crystal & space group & case & functional & calculated E$_{gap}$ [eV] \\
\hline
orthorhombic Ti$_3$MoRh(001) surface & Cmcm & 4.4 Å thick film & HSE12s & 0.0 \\